First-principles data

Compound & Case & Theory & Remark & Result \\
\hline
Si–Si bond of the Si cluster SiH(SiH$_3$)F–SiH$_3$ oxidized by aqueous H$_2$O$_2$ in the presence of F⁻ & 3 additional explicit water molecules, 1 M preassociated etchant, stepwise oxidation & ωB97M-V/C-PCM//B3LYP-D4 & this method missed its lab check & relative Gibbs energy of the pre-reactive complex (25 °C, separated reactants as zero) 14.4 kJ/mol; ΔG(separated reactants → intermediate adduct) at 25 °C 13.3 kJ/mol; Gibbs free energy change from the free reactants to the second transition state (Si–O bond forms as the Si–Si and O–O bonds break, with 3 hydrogen transfers) at 25 °C 44.4 kJ/mol; G(product complex) − G(separated reactants) at 25 °C -538.2 kJ/mol \\
aqueous cleavage of the Si-Si bond of SiH(OSiH3)(SiH3)-SiH3 (a cluster model of silicon's native oxide) by F⁻ with NH4⁺ & reactants plus 3 explicit H2O, preformed etchant complex conc. 1 M, associative mechanism & PBE0-D3(BJ)/SMD//B3LYP-D4 & this method missed its lab check & relative Gibbs energy of the pre-reactive complex (25 °C, separated reactants as zero) 20.8 kJ/mol; relative Gibbs energy of intermediate 1 (adduct, 25 °C, separated reactants = 0) 33.5 kJ/mol; free energy of intermediate 2, with the bond cleaved and a new group on the centre, relative to the isolated reactants at 25 °C 67.4 kJ/mol; relative free energy of TS3 (2 H transfers, 25 °C, isolated reactants = 0) 77.5 kJ/mol; G(product complex) − G(separated reactants) at 25 °C -48.7 kJ/mol \\
HF attack on an In(OH)$_2$(H$_2$O)-PH$_2$ cluster representing InP with In–P bond rupture in aqueous medium & with 1 additional explicit H₂O, etchant 1 mol/L, path beginning with the incoming ligand binding to the metal & PBE0-D3(BJ)/SMD//B3LYP-D4 & this method missed its lab check; includes the metal's uptake of water; the metal may hold too few waters & relative Gibbs energy of the pre-reactive complex (25 °C, separated reactants as zero) -13.1 kJ/mol; free energy of TS1 (H transfer) relative to isolated reactants at 25 °C 60.6 kJ/mol; G(INT1) − G(separated reactants), intact bond, metal with no new group other than water, 25 °C 32.2 kJ/mol; Gibbs free energy change ΔG on going from the separated reactants to the second TS (In–F bond formation) at 25 °C 60.2 kJ/mol; relative free energy of the bond-intact second intermediate bearing a new non-aqua ligand on the metal (25 °C, sum of isolated reactants set to zero) 22.2 kJ/mol; G$_{rel}$ of the 3rd TS (In-P bond-breaking step, T = 25 °C, zero at isolated reactants) 27.3 kJ/mol \\
reaction of the F⁻ anion with MoO$_2$(OH)–OMoO$_2$OH (model compound for MoO$_3$) that cleaves the Mo–O linkage in water & with 1 additional explicit H₂O, etchant 1 mol/L, path beginning with the incoming ligand binding to the metal & LC-ωPBE-D3(BJ)/SMD//B3LYP-D4 & this method missed its lab check; includes the metal's uptake of water; the metal may hold too few waters; with so few waters the separated reactants lie too high, so the etchant seems too reactive; forms with a further bridge, which can be much lower, were left out & relative Gibbs energy of the pre-reactive complex (25 °C, separated reactants as zero) -52.4 kJ/mol; relative Gibbs energy of TS1 (Mo-F bond forming and H transfer, 25 °C, separated reactants taken as zero) -42.2 kJ/mol; ΔG of the intermediate vs. separated reactants (bond intact, new ligand other than H2O on the metal, 25 °C) -71.0 kJ/mol; G$_{rel}$ of the second TS (Mo–O bond rupture with 2 H transfers, 25 °C, isolated reactants = 0) -35.3 kJ/mol; G(product complex) − G(separated reactants) at 25 °C -52.5 kJ/mol \\
B–N bond cleavage in B(NH$_2$)$_2$–NHB(NH$_2$)$_2$ (cluster model of BN) by aqueous acid hydrolysis with H$_3$O⁺ & 3 additional explicit water molecules, 1 M etchant, associative mechanism & LC-ωPBE-D3(BJ)/SMD//B3LYP-D4 & this method missed its lab check & relative Gibbs energy of the pre-reactive complex (25 °C, separated reactants as zero) -4.9 kJ/mol; ΔG‡(TS1) vs. separated reactants (B–O formation, 25 °C) 23.8 kJ/mol; relative Gibbs energy of intermediate 1 (adduct, 25 °C, separated reactants = 0) 7.1 kJ/mol; Gibbs energy ΔG of transition state 2 (transfer of hydrogen) relative to the infinitely separated reactants at 25 °C 7.7 kJ/mol; ΔG of the second intermediate vs. separated reactants (adduct, 25 °C) -28.4 kJ/mol; free energy of the H-transfer transition state TS3 relative to the isolated reactants at 25 °C -27.2 kJ/mol \\
rupture of the Si-O bond in Si(OH)$_3$-OC(O)CH$_3$, a deposited SiO$_2$ cluster model, by H$_3$PO$_4$ (aq) & 3 additional explicit water molecules, 1 M etchant, associative mechanism & ωB97M-V/SMD//B3LYP-D4 & this method missed its lab check & relative Gibbs energy of the pre-reactive complex (25 °C, separated reactants as zero) 11.3 kJ/mol; ΔG‡(TS1) vs. separated reactants (Si–O formation, 25 °C) 36.6 kJ/mol; ΔG(separated reactants → intermediate adduct) at 25 °C 28.3 kJ/mol; G(product complex) − G(separated reactants) at 25 °C -11.5 kJ/mol \\
SiH(GeH$_3$)$_2$-H cluster modelling SiGe, with its Si-H bond oxidized by H$_2$O$_2$ + HCl in aqueous solution & concerted oxidation pathway, 3 extra explicit waters, 1 mol L⁻¹ pre-associated etchant & LC-ωPBE-D3(BJ)/SMD//B3LYP-D4 & this method missed its lab check & relative Gibbs energy of the pre-reactive complex (25 °C, separated reactants as zero) 30.6 kJ/mol; free-energy barrier relative to infinitely separated reactants, Si-O forms, H-O forms, Si-H breaks, O-O breaks, H transfer, 25 °C 162.2 kJ/mol; G(product complex) − G(separated reactants) at 25 °C -405.9 kJ/mol \\
the aqueous cleavage of the Si-O bond of Si(OH)2F-OSi(OH)3 (a cluster model of SiO2) by HF2⁻ & 1 further explicit water, etchant at 1 mol/L, associative path & PBE0-D3(BJ)/SMD//B3LYP-D4 & this method missed its lab check; with so few waters the separated reactants lie too high, so the etchant seems too reactive & relative Gibbs energy of the pre-reactive complex (25 °C, separated reactants as zero) -14.1 kJ/mol; ΔG‡(TS1) vs. separated reactants (Si–F formation, 25 °C) 17.7 kJ/mol; ΔG(separated reactants → intermediate adduct) at 25 °C 2.6 kJ/mol; G$_{rel}$ of transition state 2 (H transfer and Si–O bond rupture, 25 °C, zero at the isolated reactants) 31.7 kJ/mol; G(product complex) − G(separated reactants) at 25 °C -16.2 kJ/mol \\
Si–C cleavage reaction of Si(OH)$_2$F-CH$_2$SiH$_3$ (a cluster modeling SiC or SiCO) with H$_3$PO$_4$ in water & 3 additional explicit water molecules, 1 M etchant, associative mechanism & LC-ωPBE-D3(BJ)/SMD//B3LYP-D4 & this method missed its lab check & relative Gibbs energy of the pre-reactive complex (25 °C, separated reactants as zero) 25.1 kJ/mol; ΔG‡(TS1) vs. separated reactants (Si–O formation, 25 °C) 45.6 kJ/mol; ΔG(separated reactants → intermediate adduct) at 25 °C 41.5 kJ/mol; ΔG(25 °C) for separated reactants → TS2 (2 H transfers accompanying Si–C cleavage) 158.3 kJ/mol; G(product complex) − G(separated reactants) at 25 °C -48.2 kJ/mol \\
cleavage of the In-O bond of an In(OH)$_2$(H$_2$O)-OZn(OH)(H$_2$O)$_2$ model cluster (oxide of In, Ga, Zn or Sn, e.g. IGZO, ITO) by H$_3$PO$_4$ in water & with 3 extra explicit water molecules and 1 M etchant, route where the new group first attaches to the metal & ωB97M-V/SMD//B3LYP-D4 & this method missed its lab check; includes the metal's uptake of water; the metal may hold too few waters; forms with a further bridge, which can be much lower, were left out & relative Gibbs energy of the pre-reactive complex (25 °C, separated reactants as zero) -70.7 kJ/mol; ΔG‡(TS1) vs. separated reactants (In–O formation, 25 °C) -56.6 kJ/mol; ΔG of the intermediate vs. separated reactants (bond intact, new ligand other than H2O on the metal, 25 °C) -88.9 kJ/mol; G$_{rel}$ of transition state 2 (H transfer and In–O bond rupture, 25 °C, zero at the isolated reactants) -55.8 kJ/mol; G(product complex) − G(separated reactants) at 25 °C -76.1 kJ/mol \\
Ti(OH)$_3$–OTi(OH)$_3$ + H2O (aqueous Ti–O cleavage, TiO$_2$ cluster model) & hydrolyzed in pure water, 3 more waters included explicitly & LC-ωPBE-D3(BJ)/SMD//B3LYP-D4 & this method missed its lab check; includes the metal's uptake of water; the metal may hold too few waters; forms with a further bridge, which can be much lower, were left out & relative Gibbs energy of the pre-reactive complex (25 °C, separated reactants as zero) 4.2 kJ/mol; G(TS) − ΣG(isolated reactants) for Ti–O bond cleavage at 25 °C 39.2 kJ/mol; G(product complex) − G(separated reactants) at 25 °C 26.9 kJ/mol \\
Si–N scission of a water-solvated silicon nitride cluster (Si(NH2)3-NHSi(OH)3) by HF in combination with the H3O⁺ cation & 1 M pre-complexed etchant, +3 explicit H2O, associative route & ωB97M-V/SMD//B3LYP-D4 & this method missed its lab check & relative Gibbs energy of the pre-reactive complex (25 °C, separated reactants as zero) -43.9 kJ/mol; ΔG‡(TS1) vs. separated reactants (Si–F formation, 25 °C) -27.7 kJ/mol; relative Gibbs energy of intermediate 1 (adduct, 25 °C, separated reactants = 0) -125.1 kJ/mol; Gibbs free energy change ΔG on going from the separated reactants to the second TS (Si–O bond formation) at 25 °C -86.2 kJ/mol; ΔG of the second intermediate vs. separated reactants (adduct, 25 °C) -87.5 kJ/mol \\
HF attack on a Ge(OH)$_3$-OGe(OH)$_3$ cluster representing GeO$_2$ with Ge–O bond rupture in aqueous medium & 1 extra explicit H2O, etchant concentration 1 mol/L, stepwise via adduct & ωB97M-V/C-PCM//B3LYP-D4 & this method missed its lab check & relative Gibbs energy of the pre-reactive complex (25 °C, separated reactants as zero) 29.3 kJ/mol; relative Gibbs energy of TS1 (Ge-F bond forming and H transfer, 25 °C, separated reactants taken as zero) 38.1 kJ/mol; relative Gibbs energy of intermediate 1 (adduct, 25 °C, separated reactants = 0) 26.9 kJ/mol; ΔG of the second intermediate vs. separated reactants (adduct, 25 °C) 6.7 kJ/mol; relative free energy of TS3 (2 H transfers, 25 °C, isolated reactants = 0) 36.3 kJ/mol; ΔG(separated reactants → adduct IM3) at 25 °C 5.6 kJ/mol \\
In(OH)$_2$(H$_2$O)–AsH$_2$ + H2O (aqueous In–As cleavage, InAs cluster model) & no added explicit waters, c(etchant) = 1 mol dm⁻³, via hydrolysis & PBE0-D3(BJ)/SMD//B3LYP-D4 & this method missed its lab check; includes the metal's uptake of water; the metal may hold too few waters & relative Gibbs energy of the pre-reactive complex (25 °C, separated reactants as zero) -0.2 kJ/mol; free energy of the first TS referenced to the isolated reactants, 2 H transferred, T = 25 °C 101.6 kJ/mol; G$_{rel}$ of the intermediate (bond retained, no new ligand but H₂O on the metal, T = 25 °C, isolated reactants as zero) 59.4 kJ/mol; G(product complex) − G(separated reactants) at 25 °C 72.2 kJ/mol \\
HF attack on a SiH$_2$(GeH$_3$)-GeH$_3$ cluster representing SiGe with Si–Ge bond rupture in aqueous medium & 4 additional explicit water molecules, 1 M etchant, associative mechanism & LC-ωPBE-D3(BJ)/SMD//B3LYP-D4 & this method missed its lab check & relative Gibbs energy of the pre-reactive complex (25 °C, separated reactants as zero) 25.6 kJ/mol; free energy of TS1 with respect to the isolated reactants at 25 °C (Si–F formation with 2 H transfers) 74.9 kJ/mol; relative Gibbs energy of intermediate 1 (adduct, 25 °C, separated reactants = 0) 74.1 kJ/mol; G(product complex) − G(separated reactants) at 25 °C -29.0 kJ/mol \\
the aqueous cleavage of the W-O bond of WO2(OH)-OWO2OH (a cluster model of WO3) by acid hydrolysis with H3O⁺ & 1 further explicit water, etchant at 1 mol/L, hydrolysis & ωB97M-V/SMD//B3LYP-D4 & this method missed its lab check; includes the metal's uptake of water; the metal may hold too few waters; with so few waters the separated reactants lie too high, so the etchant seems too reactive; forms with a further bridge, which can be much lower, were left out & relative Gibbs energy of the pre-reactive complex (25 °C, separated reactants as zero) 0.5 kJ/mol; G(product complex) − G(separated reactants) at 25 °C 43.3 kJ/mol \\
aqueous oxidation of the Si-As bond of SiF3-AsH2 (a cluster model of arsenic-doped silicon) by peracetic acid & 3 more waters included explicitly, 1 mol dm⁻³ etchant, oxidation proceeds stepwise & ωB97M-V/SMD//B3LYP-D4 & this method missed its lab check & relative Gibbs energy of the pre-reactive complex (25 °C, separated reactants as zero) 32.6 kJ/mol; relative Gibbs energy of TS1 (Si-O bond forming and H transfer, 25 °C, separated reactants taken as zero) 41.3 kJ/mol; ΔG(separated reactants → intermediate adduct) at 25 °C 28.6 kJ/mol; ΔG‡ of TS2 measured from the separated reactants at 25 °C (As–O formation with Si–As and O–O scission and H transfer) 68.6 kJ/mol; G(product complex) − G(separated reactants) at 25 °C -384.5 kJ/mol \\
aqueous scission of the Si-Si bond in SiH$_2$-Si by OH⁻ together with N(CH$_3$)$_4$⁺ on the edge of a 10-atom silicon cage terminated with H, a cluster model of Si (100) & reactants plus 3 explicit H2O, preformed etchant complex conc. 1 M, associative mechanism & ωB97M-V/SMD//B3LYP-D4 & this method missed its lab check & relative Gibbs energy of the pre-reactive complex (25 °C, separated reactants as zero) 23.9 kJ/mol; ΔG‡(TS1) vs. separated reactants (Si–O formation, 25 °C) 37.6 kJ/mol; relative Gibbs energy of intermediate 1 (adduct, 25 °C, separated reactants = 0) 7.3 kJ/mol; free energy of intermediate 2, with the bond cleaved and a new group on the centre, relative to the isolated reactants at 25 °C 1.5 kJ/mol; free energy of the H-transfer transition state TS3 relative to the isolated reactants at 25 °C 20.8 kJ/mol; G(product complex) − G(separated reactants) at 25 °C -57.0 kJ/mol \\
splitting of Si(OH)F$_2$-OH at its Si-O bond by H$_2$PO$_4$⁻ dissolved in water & 3 additional explicit water molecules, 1 M etchant, associative mechanism & LC-ωPBE-D3(BJ)/SMD//B3LYP-D4 & this method missed its lab check & relative Gibbs energy of the pre-reactive complex (25 °C, separated reactants as zero) -12.0 kJ/mol; ΔG‡(TS1) vs. separated reactants (Si–O formation, 25 °C) 8.0 kJ/mol; relative Gibbs energy of intermediate 1 (adduct, 25 °C, separated reactants = 0) -9.2 kJ/mol; Gibbs energy ΔG of transition state 2 (transfer of hydrogen) relative to the infinitely separated reactants at 25 °C 16.4 kJ/mol; ΔG of the second intermediate vs. separated reactants (adduct, 25 °C) 16.6 kJ/mol; G$_{rel}$ of the 3rd TS (Si-O bond-breaking step, T = 25 °C, zero at isolated reactants) 29.4 kJ/mol \\
GaCl$_2$(H$_2$O)–OGa(OH)$_2$(H$_2$O) + H2O (aqueous Ga–O cleavage, Ga$_2$O$_3$ cluster model) & hydrolyzed in pure water, 3 more waters included explicitly & ωB97M-V/SMD//B3LYP-D4 & this method missed its lab check; includes the metal's uptake of water; the metal may hold too few waters; forms with a further bridge, which can be much lower, were left out & relative Gibbs energy of the pre-reactive complex (25 °C, separated reactants as zero) -3.4 kJ/mol; G(TS) − ΣG(isolated reactants) for Ga–O bond cleavage at 25 °C 24.6 kJ/mol; G(product complex) − G(separated reactants) at 25 °C 1.9 kJ/mol \\
acid hydrolysis of the Si–N bond in the silicon nitride cluster model SiF$_3$-NHSiH$_3$ by H$_3$O⁺ in aqueous solution & no added explicit waters, c(etchant) = 1 mol dm⁻³, via an associative pathway & ωB97M-V/C-PCM//B3LYP-D4 & this method missed its lab check; with so few waters the separated reactants lie too high, so the etchant seems too reactive & relative Gibbs energy of the pre-reactive complex (25 °C, separated reactants as zero) -1.4 kJ/mol; ΔG‡(TS1) vs. separated reactants (Si–O formation, 25 °C) 1.0 kJ/mol; ΔG(separated reactants → intermediate adduct) at 25 °C -31.4 kJ/mol; G$_{rel}$ of transition state 2 (H transfer and Si–N bond rupture, 25 °C, zero at the isolated reactants) 63.3 kJ/mol; G(product complex) − G(separated reactants) at 25 °C -103.0 kJ/mol \\
Ge–Ge bond breaking in Ge(GeH$_3$)$_3$–GeH$_3$ by hydrolysis under acid (H$_3$O⁺) in aqueous medium, a molecular model of germanium & 1 M etchant, +3 explicit H2O, direct reaction, no adduct formed & r2SCAN-D4/SMD//B3LYP-D4 & this method missed its lab check & relative Gibbs energy of the pre-reactive complex (25 °C, separated reactants as zero) 32.8 kJ/mol; activation free energy with respect to the isolated reactants at 25 °C (Ge–Ge scission with Ge–O formation and 2 H transfers) 183.9 kJ/mol; G(product complex) − G(separated reactants) at 25 °C 62.1 kJ/mol \\
HF-assisted oxidation by H$_2$O$_2$ in water of the Si-Ge bond in a SiH(GeH$_3$)(OH)-GeH$_3$ cluster representing SiGe & 3 additional explicit water molecules, 1 M preassociated etchant, stepwise oxidation & PBE0-D3(BJ)/SMD//B3LYP-D4 & this method missed its lab check & relative Gibbs energy of the pre-reactive complex (25 °C, separated reactants as zero) 12.5 kJ/mol; free energy of TS1 with respect to the isolated reactants at 25 °C (Si–O formation with 5 H transfers) 62.9 kJ/mol; ΔG(separated reactants → intermediate adduct) at 25 °C 47.7 kJ/mol; free energy of the second TS referenced to infinitely separated reactants (Ge–O forms, Si–Ge breaks, O–O breaks, 3 H transfers) at 25 °C 77.5 kJ/mol; G(product complex) − G(separated reactants) at 25 °C -433.8 kJ/mol \\
Si–H bond cleavage in SiH$_2$(OH)-H by H2O in aqueous solution & associative reaction in pure water with 3 more waters included explicitly & ωB97M-V/SMD//B3LYP-D4 & this method missed its lab check & relative Gibbs energy of the pre-reactive complex (25 °C, separated reactants as zero) 11.8 kJ/mol; ΔG(separated reactants → intermediate adduct) at 25 °C 94.8 kJ/mol; ΔG(TS2, Si–H cleavage + H transfer) vs. separated reactants at 25 °C 108.4 kJ/mol; G(product complex) − G(separated reactants) at 25 °C -73.5 kJ/mol \\
SiH$_3$-SiH$_3$ as a silicon cluster model, Si-Si bond oxidized by HO$_2$⁻(aq) & 6 more waters included explicitly, 1 mol dm⁻³ etchant, oxidation proceeds stepwise & PBE0-D3(BJ)/SMD//B3LYP-D4 & this method missed its lab check & relative Gibbs energy of the pre-reactive complex (25 °C, separated reactants as zero) 20.6 kJ/mol; ΔG‡(TS1) vs. separated reactants (Si–O formation, 25 °C) 41.0 kJ/mol; free energy ΔG$_{int}$ at 25 °C of the reaction intermediate prior to bond scission relative to the free reactants 31.7 kJ/mol; Gibbs free energy of TS2 (Si–O bond formation, Si–Si and O–O bond cleavage) relative to the separated reactants at 25 °C 57.4 kJ/mol; G(product complex) − G(separated reactants) at 25 °C -476.1 kJ/mol \\
Si-H oxidation in SiH(NH$_2$)$_2$-H by aqueous HO$_2$⁻ (H-rich nitride or polysilazane cluster model) & 3 more waters included explicitly, 1 mol dm⁻³ etchant, oxidation proceeds stepwise & DLPNO-CCSD(T)/CBS//B3LYP-D4 plus ωB97M-V/SMD solvation & this method missed its lab check & relative Gibbs energy of the pre-reactive complex (25 °C, separated reactants as zero) 16.7 kJ/mol; relative Gibbs energy of TS1 (Si-O bond forming and H transfer, 25 °C, separated reactants taken as zero) 44.1 kJ/mol; relative Gibbs energy of intermediate 1 (adduct, 25 °C, separated reactants = 0) 23.4 kJ/mol; Gibbs energy ΔG of transition state 2 (transfer of hydrogen) relative to the infinitely separated reactants at 25 °C 30.2 kJ/mol; ΔG of the second intermediate vs. separated reactants (adduct, 25 °C) -0.5 kJ/mol; TS3 free energy relative to infinitely separated reactants (Si–O bond-forming step with 2 H transfers, T = 25 °C) 66.4 kJ/mol \\
the aqueous cleavage of the Ge-Ge bond of Ge(GeH3)2(OH)-GeH3 (a cluster model of germanium) by water (helped by NH3) & 3 further explicit waters, etchant at 1 mol/L, associative path & ωB97M-V/SMD//B3LYP-D4 & this method missed its lab check & relative Gibbs energy of the pre-reactive complex (25 °C, separated reactants as zero) 18.7 kJ/mol; relative Gibbs energy of intermediate 1 (adduct, 25 °C, separated reactants = 0) 65.4 kJ/mol; Gibbs free energy of TS2 (Ge–Ge bond cleavage) relative to the separated reactants at 25 °C 103.3 kJ/mol; free energy of intermediate 2, with the bond cleaved and a new group on the centre, relative to the isolated reactants at 25 °C 92.0 kJ/mol; free energy of the H-transfer transition state TS3 relative to the isolated reactants at 25 °C 118.0 kJ/mol; G(product complex) − G(separated reactants) at 25 °C 17.2 kJ/mol \\
the aqueous cleavage of the Si-O bond of Si(OH)2F-OSi(OH)3 (a cluster model of SiO2) by HF & no further explicit waters, etchant at 1 mol/L, associative path & ωB97M-V/SMD//B3LYP-D4 & this method missed its lab check & relative Gibbs energy of the pre-reactive complex (25 °C, separated reactants as zero) 4.2 kJ/mol; relative Gibbs energy of TS1 (Si-F bond forming and H transfer, 25 °C, separated reactants taken as zero) 90.9 kJ/mol; ΔG(separated reactants → intermediate adduct) at 25 °C 0.1 kJ/mol; G$_{rel}$ of transition state 2 (H transfer and Si–O bond rupture, 25 °C, zero at the isolated reactants) 95.1 kJ/mol; G(product complex) − G(separated reactants) at 25 °C -6.9 kJ/mol \\
the aqueous cleavage of the In-P bond of In(OH)2(H2O)-PH2 (a cluster model of InP) by OH⁻ & 6 further explicit waters, etchant at 1 mol/L, hydrolysis & ωB97M-V/SMD//B3LYP-D4 & this method missed its lab check; includes the metal's uptake of water; the metal may hold too few waters & relative Gibbs energy of the pre-reactive complex (25 °C, separated reactants as zero) -47.0 kJ/mol; Gibbs energy of TS-1 relative to the free reactants, In-P breaks, at 25 °C 52.2 kJ/mol; free energy of the intermediate referenced to the isolated reactants, bond broken with no new group other than water on the metal, T = 25 °C 40.8 kJ/mol; Gibbs energy ΔG of transition state 2 (transfer of hydrogen) relative to the infinitely separated reactants at 25 °C 45.9 kJ/mol; G(product complex) − G(separated reactants) at 25 °C -17.8 kJ/mol \\
HF-promoted aqueous-phase hydrolysis of the Si-O linkage in the Si(OH)$_2$F-OSi(OH)$_3$ cluster representing SiO$_2$ & 3 additional explicit water molecules, 1 M etchant, associative mechanism & r2SCAN-D4/SMD//B3LYP-D4 & this method missed its lab check & relative Gibbs energy of the pre-reactive complex (25 °C, separated reactants as zero) -0.4 kJ/mol; relative Gibbs energy of TS1 (Si-O bond forming and H transfer, 25 °C, separated reactants taken as zero) 46.1 kJ/mol; relative Gibbs energy of intermediate 1 (adduct, 25 °C, separated reactants = 0) 34.3 kJ/mol; Gibbs energy ΔG of transition state 2 (transfer of hydrogen) relative to the infinitely separated reactants at 25 °C 46.1 kJ/mol; ΔG of the second intermediate vs. separated reactants (adduct, 25 °C) 44.6 kJ/mol; G$_{rel}$ of the 3rd TS (Si-O bond-breaking step, T = 25 °C, zero at isolated reactants) 48.6 kJ/mol \\
aqueous oxidation of the Ge-Si bond of Ge(OH)2-Si on an edge of a ten-atom cage cut from silicon and capped with H, as on a (100) face, with Si elsewhere (a cluster model of SiGe) by H2O2 & 3 more waters included explicitly, 1 mol dm⁻³ etchant, oxidation proceeds stepwise & r2SCAN-D4/SMD//B3LYP-D4 & this method missed its lab check & relative Gibbs energy of the pre-reactive complex (25 °C, separated reactants as zero) 7.9 kJ/mol; free energy of TS1 with respect to the isolated reactants at 25 °C (Si–O formation with 2 H transfers) 61.6 kJ/mol; ΔG for forming the first intermediate from the separated reactants at 25 °C, prior to bond cleavage 48.0 kJ/mol; ΔG of IM2 relative to isolated reactants at 25 °C (bond broken, vacated site empty) 51.0 kJ/mol; Gibbs energy of the third transition state relative to the separated reactants (Ge-O forms, O-O breaks and 2 H transfers, 25 °C) 48.8 kJ/mol; G(product complex) − G(separated reactants) at 25 °C -415.3 kJ/mol \\
HF attack on an Al(OH)$_2$(H$_2$O)-AsH$_2$ cluster representing AlAs with Al–As bond rupture in aqueous medium & with 3 extra explicit water molecules and 1 M etchant, route where the new group first attaches to the metal & PBE0-D3(BJ)/SMD//B3LYP-D4 & this method missed its lab check; includes the metal's uptake of water; the metal may hold too few waters & relative Gibbs energy of the pre-reactive complex (25 °C, separated reactants as zero) -21.0 kJ/mol; free energy of TS1 with respect to the isolated reactants at 25 °C (Al–F formation with 2 H transfers) 14.9 kJ/mol; Gibbs free energy of the first intermediate (bond intact, new non-water ligand on the metal) relative to the separated reactants at 25 °C -52.9 kJ/mol; Gibbs free energy change from the isolated reactants to the second transition state (involving 2 H transfers) at 25 °C -8.9 kJ/mol; relative free energy of the bond-intact second intermediate bearing a new non-aqua ligand on the metal (25 °C, sum of isolated reactants set to zero) -55.2 kJ/mol; G$_{rel}$ of the 3rd TS (Al-As bond-breaking step, T = 25 °C, zero at isolated reactants) -52.3 kJ/mol \\